With HSE06, we obtain for Mo on Al's site in wurtzite AlN [P63mc] (net spin 2 μB at charge +1 and 1 μB at charge 0) (remark: the spin is unsure; such values missed their lab check) a lattice relaxation energy in charge state +1, starting from the relaxed structure of charge state 0 of 0.75 eV, a Huang–Rhys factor in charge state +1, starting from the geometry of charge state 0 of 17, a ħω_eff, charge state q = +1, along the +1/0 configuration coordinate of 36 meV, a lattice relaxation energy in charge state 0, starting from the relaxed structure of charge state +1 of 0.74 eV, a Huang–Rhys factor in charge state 0, starting from the geometry of charge state +1 of 17 and a ħω_eff, charge state q = 0, along the +1/0 configuration coordinate of 37 meV.

Calculations on a Si atom (in C4H12NSi; bonded to 2 H and N, and to O of the surface) of the adsorbed product of the step O-H* + SiH2(NEt2)2 → O-SiH2(NEt2)* + HNEt2 on hydroxylated bixbyite In2O3(111), with 3.4 bridging OH per nm² (coverage 0.56 per nm²) with HSE06 ΔSCF on r2SCAN+rVV10 geometries (remark: not checked against measurements; the product may have lower forms) yield a ΔBE Si 2p3/2 vs. isolated SiH2(NEt2)2 molecule (Si bonded to 2 H and 2 N) of -0.89 eV.

Calculations on Si2H6* dissociation to 2 SiH3* on Mo(110) pre-covered with 8.9 Cl atoms/nm² (simulation cell of 1.12 nm² in the surface plane) with optB88-vdW//rev-vdW-DF2 (remark: the same calculation in rev-vdW-DF2 missed its lab check on clean surfaces' barriers; the layer rearranges into a higher form than its reference, and a lower one may exist; any barrier to entering the layer is left out; only an estimate, as no saddle converged) yield an ETS relative to the gas-phase reactant of 1.28 eV.

With r²SCAN, we obtain for polar orthorhombic HfO2 (space group Pca2_1) with 6.25% of the cations replaced by Y and 6.25% by Ta (film orientation (001), -2% biaxial strain, single quasi-random Hf28Y2Ta2O64 supercell, lowest unconstrained path located for switching 32 formula units) (remark: not checked against measurements; the path passes a structure below both polar states) a barrier height for polarization switching of 33.4 meV per formula unit.

Calculations on the silicon-vacancy pair (Si_Ga–V_Ga) in wurtzite gallium nitride [P63mc, #186] (charge 0, C1 symmetry, local vibrational mode: the 3rd highest of 7, mainly a stretch of N-Si) with PBEsol at r2SCAN's lattice (remark: the ground state's spin is unsure; may lie within the host's longitudinal optical band) yield a ν_harm of 730 1/cm.

With PBEsol, we obtain for a random distribution of Rh on the Al sublattice of Al3Sc (scandium trialuminide) [Pm-3m, #221] (defect-to-lattice-site ratio 2.9:100, corresponding to 4% of the aluminum positions) a d_min(Rh–Rh) of 3.00 angstrom, a d_min(Rh–Sc) of 2.83 angstrom, a d_min(Rh–Al) of 2.68 angstrom, a d_min(Sc–Sc) of 3.98 angstrom, a d_min(Sc–Al) of 2.78 angstrom and a d_min(Al–Al) of 2.69 angstrom.

Calculations on the band of the bend of SiH bonded to Ge and two Si (mixed with the bend of SiH bonded to three Si; 2 modes per cell) at the reacting site before the step H* + H* → H2(g) (at the two atoms of one dimer (Si-H and Si-H)) on otherwise clean Si0.75Ge0.25(001)-2×1 (2.4 nm² cell) with r2SCAN+rVV10 yield a harmonic vibrational frequency of the band's lowest mode of 590 1/cm and a harmonic frequency ω of the band's highest-frequency mode of 614 1/cm.

Calculations on the band of the Hf-O stretch of O bonded to three Hf and Si (one mode per cell) at the reacting site after the step O-H* + SiCl4 → O-SiCl3* + HCl on hydroxyl-terminated monoclinic HfO2(-111) with 2.3 terminal and 2.3 bridged OH per nm² (lateral cell size 1.3 nm²) with rev-vdW-DF2 (remark: such values missed their lab check in r2SCAN+rVV10; the product may have lower forms; less sure, as it couples to atoms that were held) yield a ν̃_harm of 447 1/cm.

Calculations on a Cl atom (in Cl2Nb; bonded to Nb; one of 2 alike) of reacted NbCl5 (split into Cl2Nb (on Si) and 3 × Cl (on Si)) on bare Si(100), with buckled dimers (p(2×2)) (coverage 0.85 per nm²) with r2SCAN ΔSCF on r2SCAN+rVV10 geometries (remark: not checked against measurements; other products may be lower; less sure, as electrons probably drifted into a level that the hole pulls down) yield a Cl 2p3/2 chemical shift referenced to gas-phase NbCl5, mean of 5 Cl bonded to Nb of -2.03 eV and a final-state (screening) contribution to the Cl 2p3/2 binding-energy shift relative to Cl bonded to Nb in gaseous NbCl5, averaged over 5 such atoms of -1.91 eV.

With PBEsol, we obtain for the band of the rock of CH3 bonded to C (mixed with the C-C stretch of CH3 bonded to C; the 3rd highest in wavenumber of 3 such; 2 modes per cell) at the reacting site after the step O-AlMe(OiPr)* + H2O → O-Al(OH)(OiPr)* + CH4 (earlier: AlMe2(OiPr) monomer binds at O-H and loses Me as CH4) on amorphous InGaZnO4 slab bearing 6.9 OH per square nanometer of surface (lateral cell size 1.2 nm²) (remark: such values missed their lab check in r2SCAN+rVV10; one small patch, and a learned potential made the glass; the product may have lower forms) an intensity-weighted mean harmonic frequency of 900 1/cm.

Calculations on an iodine interstitial defect (I_i) in CoSi (cobalt monosilicide) [P213, #198] (preferred site: substitutional I_Si with a Si_Co antisite and an off-lattice Co, nearest neighbours of I: 6 Co, 7 Si) with r²SCAN yield a net Bader charge of iodine of -0.02 e and a V_Bader(I) of 17.0 Å3.

Calculations on an α-PbO2-type TiO2 supercell of 16 formula units with 1 Ti replaced by B and another 1 by Ta (stress-free P1 structure, lowest-energy arrangement identified) with r2SCAN+rVV10 (remark: not checked against measurements; the α-PbO2-type cell's phonons weren't tested) yield a lattice constant along the shortest axis of 4.574 angstrom, a middle lattice parameter of 4.882 angstrom, a largest of the lattice constants a, b and c of 5.494 angstrom, a cell volume per formula unit of 30.67 Å3 and a largest deviation of an atom from its ideal position of 1.14 angstrom.

With rev-vdW-DF2, we obtain for the MoSi2(112) surface reaction MoCl4* → MoCl3* + Cl* (tetragonal structure, Si-terminated slab, 8.1 at./nm² of preadsorbed Cl) (simulation cell of 1.24 nm² in the surface plane) (remark: this method missed its lab check on clean surfaces' barriers; the surface itself rearranges; the layer has a lower arrangement that the search missed; may include a further rebuilding of the surface; no saddle, and the path may rise further) an energy barrier of the proposed pathway from the adsorbed reactant of 1.67 eV.

Calculations on an O atom (bonded to 3 Ga at 1.86 to 1.89 Å) in amorphous multicomponent oxide with In, Ga and Zn cations in a mole ratio of 2:3:1 (defect-free, melt-quenched sample 3) with HSE06 on r2SCAN geometries (remark: such values missed their lab check; a learned potential made the glass) yield an oxygen-17 quadrupolar coupling C_Q of 5.33 MHz.

Calculations on an aluminum interstitial defect (Al_i) in monoclinic gallium oxide (q = +3, defect density 1×10²⁰ cm⁻³, RTA at 300 K, without phonon-carrier scattering) with HSE06 (partly with r2SCAN force constants) + T-matrix and Boltzmann transport (remark: the same calculation in r2SCAN missed its lab check on dopants that give free carriers; the defect's scattering is probably a little low) yield a phonon frequency f_50 at 50% of the accumulated κph of 1.8 THz and a phonon mean free path at 50% cumulative thermal conductivity of 84 nm.

Calculations on sodium replacing aluminum (Na_Al) in α-alumina [R-3c, #167] (net magnetization 3 μB (q = +1), 2 μB (q = 0)) with HISS (remark: the spin is unsure; such values missed their lab check) yield a lattice relaxation energy in charge state +1, starting from the relaxed structure of charge state 0 of 1.48 eV, a Huang–Rhys factor in charge state +1, starting from the geometry of charge state 0 of 21, a ħω_eff, charge state q = +1, along the +1/0 configuration coordinate of 64 meV, a lattice relaxation energy in charge state 0, starting from the relaxed structure of charge state +1 of 1.62 eV, a Huang–Rhys factor in charge state 0, starting from the geometry of charge state +1 of 22 and a ħω_eff, charge state q = 0, along the +1/0 configuration coordinate of 68 meV.

Calculations on Ni on Sn's site in rutile SnO2 [P42/mnm] (neutral) with r2SCAN + T-matrix (remark: not checked against measurements) yield a lowest phonon resonance frequency (sharp or broad resonance) in the scattering phase shifts of 4.5 THz.

With r²SCAN, we obtain for the niobium-scandium pair (Nb_Zr–Sc_Zr) in monoclinic zirconia [P21/c, #14] (ground-state structure at each charge state q) (remark: not checked against measurements) a minimum principal component of the elastic dipole tensor for q = 0 (positive = expansive) of -8.1 eV, an intermediate principal elastic dipole component, charge 0 (sign convention: positive = expansive) of -5.6 eV and a largest principal value of the elastic dipole tensor in charge state 0 (positive for lattice expansion) of -4.1 eV.

Calculations on a C atom (in C6H18MoN3; bonded to 3 H and N; one of 6 alike) of the adsorbed product of the step O-H* + Mo(NMe2)4 → O-Mo(NMe2)3* + HNMe2 on α-cristobalite SiO2(101) with 4.9 single silanols per nm² (coverage 0.61 per nm²) with PBEsol ΔSCF on r2SCAN+rVV10 geometries (remark: its lab check passed, but had no case like this; the product may have lower forms) yield a C 1s BE (vs. E_vac of the adsorbate-free surface, one-point calibration to experiment) of 290.90 eV.

With r²SCAN, we obtain for CdS (cadmium sulfide) [F-43m, #216] (stretched along [100], otherwise unconstrained) a min. phonon freq. (20% tensile strain, small-supercell q-points, excl. Γ acoustic modes, imaginary if < 0) of 1.01 THz.

With r2SCAN with HSE06 band edges, we obtain for interstitial Ar in B-Nb2O5 [C2/c] (in the growth that favours it most, with chemical potentials relative to the elements of 0 eV for Ar) (remark: a lower state may be missing; the defect may not keep this charge in a larger cell; not checked against measurements) a charge-state -1 formation energy (EF at the VB maximum) of 8.91 eV and a charge-state -2 formation energy (EF at the VB maximum) of 13.14 eV.

With r²SCAN, we obtain for an O atom (bonded to 3 Ga; 3.53 Å from the defect) at interstitial H (charge +1; as a hydroxyl; nearest metals Ga at 2.3 Å, Ga at 2.4 Å, Ga at 2.7 Å, Ga at 2.9 Å and Ga at 3.1 Å) in amorphous oxide of Ga and Zn in the atomic ratio 5:1 (remark: not checked against measurements; a learned potential made the glass; without the cell's charged background, about 0.2 eV higher per unit of positive charge; with the core hole its sign may differ) an O 1s binding energy shift without final-state effects, relative to the O average in the defect-free film of -0.15 eV and an initial-state contribution to the O 1s binding energy shift, referenced to the same atom with no defect present of 0.05 eV.

Calculations on 2H-WSe2 (P63/mmc) containing 2.0×10²¹ cm⁻³ substitutional Cl_Se defects (6.25% of Se sites) (layered crystal in bulk form, neutral dopant superlattice, r2SCAN+rVV10 cell parameters of the undoped host, SOC excluded) with LAK on r2SCAN+rVV10 geometries (remark: not checked against measurements) yield a rigid-band EF − E_CBM of the pure host at equal electron concentration of 0.296 eV and a DOS at the Fermi level in the rigid-band approximation (undoped host, same electron density) of 1.5e+22 per eV per cm³.

Calculations on gaseous Ru(vtms)(CO)4 (name: tetracarbonyl(vinyltrimethylsilane)ruthenium) with binary-encounter-Bethe (BEB) theory on Hartree-Fock orbitals with an ωB97M-V threshold (remark: not checked against measurements) yield an electron-impact total ionization cross section (TICS) at 8 eV of 0.00576 Å², an electron-impact total ionization cross section (TICS) at 10 eV of 0.429 Å², an electron-impact total ionization cross section (TICS) at 12 eV of 1.19 Å², an electron-impact total ionization cross section (TICS) at 15 eV of 3.44 Å², an electron-impact total ionization cross section (TICS) at 20 eV of 9.11 Å² and an electron-impact total ionization cross section (TICS) at 30 eV of 19.1 Å².

Calculations on the O atom (of those within 4 Å) whose 1s level changes most at an O vacancy holding one H (charge -1; with two electrons trapped on metals) in amorphous In-Zn oxide (In:Zn = 2:1) with LAK ΔSCF on r2SCAN geometries (remark: not checked against measurements; a learned potential made the glass; without the cell's charged background, about 0.2 eV higher per unit of positive charge; most sites may ionize in a larger cell; some sites aren't minima in HSE06; some sites include a lasting rearrangement of the glass; most sites are probably less stable than at charge +1) yield a mean O 1s core-level binding-energy shift over 22 sites (relative to the O mean in the defect-free film) of -0.33 eV, an O 1s BE shift vs. the defect-free film's O mean (lowest of 22 sites) of -1.14 eV, an O 1s BE shift vs. the defect-free film's O mean (highest of 22 sites) of 0.22 eV, an average O 1s binding energy of the 4 sites bonded to 2 In and 1 Zn minus the average for O in the defect-free film of -0.84 eV, an avg. ΔBE(O 1s) (6 sites bonded to 3 In, vs. mean O BE of the defect-free film) of -0.56 eV and an average O 1s binding energy of the 3 sites bonded to 3 In and 1 Zn minus the average for O in the defect-free film of 0.09 eV.

Calculations on an O atom (bonded to 1 In, 1 Ga and 1 Zn; 2.81 Å from the defect) at an O vacancy holding one H (charge -1; as H on metal; the missing O was bonded to 1 Ga and 2 Zn; nearest metals Zn at 1.4 Å, Ga at 1.8 Å, Zn at 2.0 Å, Zn at 3.4 Å and In at 3.6 Å) in amorphous multicomponent oxide with In, Ga and Zn cations in a mole ratio of 1:1:4 with LAK on r2SCAN geometries (remark: such values missed their lab check; a learned potential made the glass; it may ionize in a larger cell; metals trap two of the electrons, and in HSE06 such forms are almost never as stable as charge +1) yield an oxygen-17 quadrupolar coupling C_Q of 4.87 MHz.

With ωB97X-D3(BJ), we obtain for the gas-phase reaction of WBr5 with HN(CH3)2 to form W(N(CH3)2)Br4 by proton transfer and HBr elimination a Δ‡S at 298 K and 1 bar (doublet PES, referenced to separated reactants) of -181.8 J/(mol K) and a zero-point energy correction to the activation enthalpy from separated reactants (doublet pathway) of -10.2 kJ/mol.

With r2SCAN+rVV10, we obtain for a free-standing ZrO2 slab (parent phase: polar orthorhombic Pca21, orientation: (111), cation layers: 6) (polar axis [001], 1×2 slab with 2 OH⁻ added to the positively poled face and 2 H⁺ to the negatively poled face, 2 Zr replaced by Al and 1 O removed per 92 Å² cell, Al in the outermost cation layer of the positively poled face) (remark: not checked against measurements; includes a lasting rearrangement of the host; sensitive to the arrangement of H; the k-mesh can miss a band edge) an ionisation potential at the positive polar surface of 6.61 eV, an ionization energy (IE) at the face with negative polarization charge of 6.28 eV, an electron affinity χ of the positively poled surface of 2.46 eV, an electron affinity χ of the negatively poled surface of 2.13 eV and a calculated VBM–CBM gap (counting any surface states) of 4.15 eV.

Calculations on fluorinated MgO(111), with 13.1 F per nm² (1.22 nm² cell) with r2SCAN+rVV10 yield an E_HOMO of the slab (vs. vacuum level) of -8.13 eV and a vacuum-aligned CBM energy of the slab of -1.89 eV.

Calculations on an O atom (bonded to 1 In and 2 Ga; to 2 In and 2 Ga without the defect; 3.79 Å from the defect) at an O vacancy holding one H (charge -1; as H on metal; the missing O was bonded to 3 Ga; nearest metals Ga at 2.0 Å, Ga at 2.0 Å, Ga at 2.6 Å, In at 3.2 Å and Ga at 3.3 Å) in amorphous oxide of In and Ga in the atomic ratio 1:2 with LAK on r2SCAN geometries (remark: such values missed their lab check; a learned potential made the glass; metals trap two of the electrons, and in HSE06 such forms are almost never as stable as charge +1) yield an oxygen-17 quadrupolar coupling C_Q of 4.47 MHz.

With one-shot HSE06 on r2SCAN+rVV10 orbitals and geometries, we obtain for an isolated slab with 8 metal-atom layers built from bulk antipolar Pbca Hf0.5Zr0.5O2 in the (011) orientation (indexed using lattice parameters 10.0, 5.2 and 5.1 Å, alternating planes of hafnium and zirconium, uptake of 6 H2O per 73 Å² cell on each face) (remark: not checked against measurements; some molecules are loosely bound and turn easily; sensitive to the arrangement of H; the k-mesh can miss a band edge) a higher of the two faces' vacuum levels minus the valence band edge energy of 6.86 eV, an ionisation energy on the lower-vacuum-level side of 6.74 eV, a depth of the conduction band minimum below the higher of the two surface vacuum levels of 1.20 eV, an electron affinity relative to the lower of the film's two vacuum levels of 1.08 eV and a calculated VBM–CBM gap (counting any surface states) of 5.66 eV.

Calculations on SiH3N(CH3)2 adsorbed on Si-terminated Mo3Si(110) precovered with 17.7 Mo per nm² (1.35 nm² cell) with optB88-vdW//rev-vdW-DF2 (remark: the same calculation in rev-vdW-DF2 missed its lab check on clean surfaces; it may split as it lands) yield an E_ads (negative if bound) of -3.39 eV and a ΔΔE_ads vs. clean surface (positive = weaker binding) of -1.29 eV.